crystal, space group, system, functional, remark, result
"In-Ga-Zn oxide (amorphous, 1:4:1 metal atomic ratio)", -, "O atom (neighbours Ga at 1.84 Å (which has 4 O), Ga at 1.95 Å (5 O), Ga at 2.06 Å (5 O); 3.13 Å from the defect) at an O vacancy (charge 0; the missing O was bonded to 1 In, 1 Ga and 1 Zn; nearest metals Ga at 1.5 Å, In at 1.6 Å, Zn at 2.2 Å, Ga at 3.3 Å and Ga at 3.6 Å)", r2SCAN with half a core hole, such values missed their lab check; a learned potential made the glass, E_onset(with defect) − E_onset(without defect) for the same atom's O K-edge absorption 0.03 eV; shift of the intensity-weighted mean energy of the O K-edge absorption vs. the same atom with the defect absent 0.15 eV
cubic Y2O3, Ia-3, "Si on Y's site next to Zr on Y's site, charge -2, on the Y site with 6 O at 2.25 to 2.33 Å and the Y site with 6 O at 2.28 Å, atom: Si with 2 O at 1.77 to 1.81 Å, part of the defect", HSE06 ΔSCF on r2SCAN geometries, such values missed their lab check; the frozen core may make Si's shifts 10 to 20% too large, Si 2p XPS chemical shift vs. Si on the Y site (q = +1) -4.22 eV
a-HfSiO4, -, "reaction Hf-O + HBr → Hf-Br + H-O of one molecule with one Hf-O bond, at one 1.99 Å bond picked for a low transition state, with the attacked Hf bonded to 5 O, and the leaving O to 1 Si and 1 Hf at an angle of 109° to the bond, in the product", r2SCAN+rVV10, a learned potential made the glass; other bonds change too; the attacked bond doesn't fully break, QTAIM charge of the attacked Hf center 2.57 e; q_Bader(leaving O) -1.48 e; Bader charge on the Br atom of the molecule -0.66 e; Bader charge of the transferred hydrogen 0.69 e
"rearranged F,NH-containing a-Si3N4 surface after replacement of 5.2 N per nm² by 3 F per N", -, "removal of one surface atom as SiF4(g), 1.16 nm² cell", r2SCAN+rVV10, "not checked against measurements; a rebuilt layer, which a real surface needn't reach; an upper bound; one patch of a glass that a learned potential made", "E_rem, lowest value among the sites found, any ligands sourced from the surface 2.70 eV"
"In-Ga-Zn oxide (amorphous, 3:2:1 metal atomic ratio)", -, "In atom (with a share of the trapped electrons; neighbours O at 2.25, 2.30, 2.31, 2.34 and 2.44 Å; nearest metal In at 3.09 Å; 3.0 Å from the defect) at interstitial H (charge -1; as a hydroxyl; nearest metals Ga at 2.5 Å, In at 2.7 Å, In at 2.9 Å, In at 2.9 Å and In at 3.0 Å)", HSE06 ΔSCF on r2SCAN geometries, "not checked against measurements; a learned potential made the glass; it may ionize in a larger cell; metals trap two of the electrons, and in HSE06 such forms are almost never as stable as charge +1; includes a lasting rearrangement of the glass; without the cell's charged background, about 0.2 eV higher per unit of positive charge", "E_B(In 3d) − ⟨E_B(In 3d, defect-free film)⟩ -0.33 eV"
"hydroxylated wurtzite ZnO(0001), with 5.6 bridging OH per nm²", -, "surface Zn atom (bonded to 3 O, and to C and Zn of the adsorbate; 1.2 Å below the adsorbate-free surface's top heavy atom) beside intact adsorbed ZnEt2, coverage 0.92 per nm²", PBEsol ΔSCF on r2SCAN+rVV10 geometries, "its lab check passed, but had no case like this; the slab has an unscreened polarization field; the slab's own field lowers the top's lines by roughly 0.2 eV against the substrate's; at best metastable, as a reacted form is lower; a bond of the surface opens", ΔE_B(Zn 2p3/2) relative to the substrate line 0.60 eV
C1 N4 Si2, Aea2, interstitial Ru (Ru_i), DFT-r2SCAN, the spin is unsure; a lower state may be missing, "local magnetic moment on the Ru atom in charge state +3, within its PAW sphere 0.79 Bohr magnetons; local magnetic moment on the Ru atom in charge state +1, within its PAW sphere 0.73 Bohr magnetons; local magnetic moment on the Ru atom in charge state -3, within its PAW sphere 0.59 Bohr magnetons"
wurtzite AlN, P63mc, "O on N's site next to Sc on Al's site, charge 0, spin 1/2, about C1 symmetry, nucleus: Al with 3 N at 1.89 to 1.92 Å and 1 O at 1.96 Å, 2.94 Å from the atom with the most spin", r2SCAN on HSE06 geometries, the isotropic part lacks core polarization, isotropic component of the aluminum-27 hyperfine interaction 116 MHz; axial part b of the aluminum-27 hyperfine interaction (A∥ = A_iso + 2b) 15.1 MHz
OH-treated Ga dangling bond (N3 back-bonded) near the SiO2/GaN interface on the polar faces, -, "0.7 Å into the GaN from interface 1, the Ga face, (0001), of GaN against SiO2", DFT-HSE06, one site in one model; shallow levels aren't counted; a lower structure may be missing; the passivant also bonds to other atoms; its depth differs with its charge, lowest-energy charge state over the entire GaN bandgap 0.00 e
free-standing (101) slab of polar orthorhombic (Pca21) ZrO2 with 8 cation layers, -, "polar axis c, with 3 NH3 taken up on each face per 37 Å² cell", r2SCAN+rVV10, not checked against measurements; includes the effect of the field from its faces' net charge; it may have no barrier to the lower form; only metastable, energy relative to the most stable structure found for this film 48 meV per cation
the gas-phase dissociation Fe(iPr-amd)2⁺ → Fe(iPr-amd)⁺ + iPr-amd, -, "iPr-amd: N,N'-diisopropylacetamidinato", ωB97M-V//ωB97X-D3(BJ), not checked against measurements, energy change on dissociation at 0 K 3.91 eV
a single Ag adatom on Rh(100), -, -, transition-state theory on r2SCAN+rVV10, this method missed its lab check on barriers; the program warned about an electronic state, hopping rate per path in the easiest direction at 25 °C 18000 s⁻¹; hopping rate per path in the easiest direction at 100 °C 760000 s⁻¹; hopping rate per path in the easiest direction at 250 °C 5.5e+07 s⁻¹; hopping rate per path in the easiest direction at 400 °C 5.9e+08 s⁻¹
gas-phase ion-pair formation e⁻ + Co(NH2)(cod) → Co(NH2)⁻ + cod⁺ + e⁻, -, "cod: 1,5-cyclooctadiene", PBE0-D3(BJ)//ωB97X-D3(BJ), not checked against measurements, thermodynamic energy threshold E_thr at 0 K 9.48 eV
hydroxylated m-HfO2(-111) with 2.3 terminal and 2.3 bridging OH groups per nm², -, "reaction O-H* + Sb(OEt)3 → O-Sb(OEt)2* + EtOH (first ligand exchange), 1.31 nm² cell", RPBE//r2SCAN+rVV10, "r2SCAN+rVV10 missed its lab check on barriers; other bonds change too; the path ends above the lowest product, and the step's own rise may be far lower; the saddle may be that of another motion", "ΔE‡_overall, largest rise from any state to a subsequent one, desorption step included 0.43 eV"
zinc-blende SiGe, -, "Sn–H defect pair (Sn_Ge–H_i), an ordered alloy, charge 0, spin 1/2, about C3v symmetry, nucleus: Ge with 4 Si at 2.40 Å, 4.04 Å from the atom with the most spin, mean of 3 alike", DFT-HSE06, this charge is never the stable one; sensitive to the k-mesh, Voronoi spin population of the atom 0.024 electrons; s-orbital spin population in the atom's PAW sphere 0.001 electrons; p-orbital spin population in the atom's PAW sphere 0.014 electrons; d-orbital spin population in the atom's PAW sphere 0.001 electrons
an extra Ru atom in amorphous La2O3, -, "charge +2, mean over cells", DFT-r2SCAN, a learned potential made the glass; a saddle is unconfirmed, deformation energy of the glass at the diffusion transition state 3.34 eV
gaseous RhCp(CO)(SMe2), -, name: carbonyl(cyclopentadienyl)(dimethyl sulfide)rhodium, G0W0@ωB97X-D3(BJ)//ωB97X-D3(BJ), not checked against measurements, "negative of the energy of occupied level 25 relative to vacuum, counted from the highest, degenerate levels grouped 26.7 eV; negative of the energy of occupied level 26 relative to vacuum, counted from the highest, degenerate levels grouped 33.3 eV"
Zn0.67Mg0.33O in the NaCl (B1) structure with 4.17% gallium on the metal sites and compensating metal vacancies on 2.08% of them, -, "stress-free, one quasi-random Zn29Mg16Ga2O48 cell", r2SCAN+rVV10, -, "effective coordination number of oxygen 5.8; d_mean(O), bond length 2.108 Å"
alpha-quartz SiO2, -, "Al–Li defect pair (Al_Si–Li_i), in its lowest form at each charge", DFT-HSE06, not checked against measurements, lowest eigenvalue of the elastic dipole tensor in charge state 0 (positive for lattice expansion) 1.2 eV; median of the three elastic dipole tensor eigenvalues for the defect with charge 0 (positive when the crystal tends to expand) 2.1 eV; largest principal value of the elastic dipole tensor in charge state 0 (positive for lattice expansion) 5.2 eV
single Rh-for-Nb substitution 0.7 Å under the terminating Si plane of NbSi2(10-12), -, -, rev-vdW-DF2, -, height of Rh relative to the top atomic plane of the clean surface -1.03 Å; Rh displacement from the ideal lattice site 0.29 Å; Rh–Si NN distance 2.40 Å; Rh–Nb NN distance 3.00 Å; Bader charge of the rhodium atom -0.82 e; greatest distance moved by a host atom 0.56 Å
gas-phase exchange reaction Ti(CH3CH(CH3)O)4 + SiH2Cl2 → Ti(CH3CH(CH3)O)3Cl + SiH2ClOCH(CH3)2, -, -, ωB97M-V//ωB97X-D3(BJ), not checked against measurements, enthalpic barrier at 298 K from infinitely separated reactants along the singlet reaction path -3.7 kJ/mol
"TiF4/Al3Ti(110) (Al-terminated, Al precoverage 17.1 nm⁻²)", -, 1.4 nm² cell, rev-vdW-DF2, this method missed its lab check on clean surfaces; it binds differently on the clean surface, "E_ads − E_ads(clean surface), positive if weaker 1.94 eV"
amorphous Ga-Zn-O with Ga:Zn = 1:5, -, "Zn atom (bonded to 4 O; 3.25 Å from the defect) at an O vacancy holding one H (charge +1; as H on metal; the missing O was bonded to 1 Ga and 2 Zn; nearest metals Ga at 1.7 Å, Zn at 1.9 Å, Zn at 2.1 Å, Ga at 3.2 Å and Zn at 3.2 Å)", HSE06 on r2SCAN geometries, such values missed their lab check; a learned potential made the glass, C_Q(⁶⁷Zn) 47.6 MHz
the aqueous oxidation of the Si-Ge bond of Si(GeH3)3-GeH3 (a cluster model of SiGe) by H2O2 with HCl, -, "3 further explicit waters, etchant at 1 mol/L, its parts already together, one-step oxidation", ωB97M-V/C-PCM//B3LYP-D4, "this method missed its lab check; probably too high, as this functional overestimates saddles with a long O-O bond; ωB97M-V's barriers for Ge and SiGe are far above those from measured etch rates", "effective activation Gibbs energy at 25 °C (maximum rise above the lowest preceding minimum, reactants included) 156.7 kJ/mol; log10(k_Eyring/s⁻¹) per bond at 25 °C with 1 mol/L pre-associated etchant -14.7"
amorphous In-Ga-O with In:Ga = 1:2, -, "O atom (bonded to 1 In and 2 Ga at 1.84 to 2.05 Å), defect-free, quenched sample 6", HSE06 on r2SCAN geometries, such values missed their lab check; a learned potential made the glass, ¹⁷O QCC (C_Q) 5.37 MHz
C1 Si1, P6_3mc, "Si-site Fe at the Si-core 90° partial (Shockley type, basal plane), 4H polytype, Burgers vector 1/3⟨1-100⟩, line along ⟨11-20⟩, glide plane (0001), core structure: glide set, with the double-period reconstruction, one defect per 12.3 Å of line", DFT-r2SCAN, this method missed its lab check in Si, "segregation energy from the bulk (charge state -1) to the dislocation core (charge state 0), Fermi level at mid-gap, sign chosen so that positive means attraction 1.38 eV; E_b to the dislocation (q = +1, E_b > 0 attractive) 2.09 eV; E_b to the dislocation (q = 0, E_b > 0 attractive) 1.84 eV; E_b to the dislocation (q = -1, E_b > 0 attractive) 1.11 eV; E_b to the dislocation (q = -2, E_b > 0 attractive) 1.11 eV"
"SiH3N(CH3)2 adsorbed on (112)-oriented, Si-terminated tetragonal WSi2 after prior adsorption of 8.0 Cl atoms/nm²", -, 1.24 nm² cell, RPBE//rev-vdW-DF2, the same calculation in rev-vdW-DF2 missed its lab check on clean surfaces; the surface itself rearranges; the layer has a lower arrangement that the search missed; may include a further rebuilding of the surface, "surface binding energy of the adsorbate, E_b (negative if bound) 0.27 eV"
"a single Sn adatom on Si(100)-(2×1), with one H on each dimer atom", -, -, transition-state theory on PBEsol, "the same calculation in r2SCAN+rVV10 missed its lab check on barriers; a lower route may have been missed; the prefactor is assumed, and may be tenfold off", hopping rate per path in the easiest direction at 25 °C 6.8e-09 s⁻¹; hopping rate per path in the easiest direction at 100 °C 0.00014 s⁻¹; hopping rate per path in the easiest direction at 250 °C 12 s⁻¹; hopping rate per path in the easiest direction at 400 °C 7300 s⁻¹
ligand-exchange pathway from TaI5 + SiH(CH3)3 to TaHI4 + SiI(CH3)3 in the gas phase, -, -, transition-state theory with Eckart tunneling on PW6B95-D3(BJ)//ωB97X-D3(BJ), not checked against measurements, base-10 logarithm of the limiting high-pressure rate constant k_∞ in cm³ molecule⁻¹ s⁻¹ at 100 °C -20.3; base-10 logarithm of the limiting high-pressure rate constant k_∞ in cm³ molecule⁻¹ s⁻¹ at 200 °C -19.3; base-10 logarithm of the limiting high-pressure rate constant k_∞ in cm³ molecule⁻¹ s⁻¹ at 300 °C -18.6; base-10 logarithm of the limiting high-pressure rate constant k_∞ in cm³ molecule⁻¹ s⁻¹ at 400 °C -18.0
Al3 Sc1, Pm-3m, "L12 structure, in compression along [111], other stresses relaxed", DFT-r2SCAN, past the first instability in r2SCAN, change in volume when compressed to 14% strain -6.6 %; change in volume when compressed to 16% strain -6.3 %; change in volume when compressed to 18% strain -5.5 %; change in volume when compressed to 19% strain -5.2 %; change in volume when compressed to 20% strain -4.4 %; change in volume when compressed to 22% strain -0.3 %
MgAl2O4 spinel, -, Ir substituting for Mg (Ir_Mg), r2SCAN with HSE06 band edges, a further charge may be stable, highest stable defect charge state 3 e; q_min (lowest stable charge state) -3 e
insertion WOF4(g) + SiF2(g) → WO(SiF3)F3(g), -, -, ωB97X-D3(BJ), -, molar activation entropy from infinitely separated reactants along the singlet reaction path at 1 bar and 298 K -162.9 J/(mol K); zero-point energy of the singlet transition state relative to the separated reactants 3.4 kJ/mol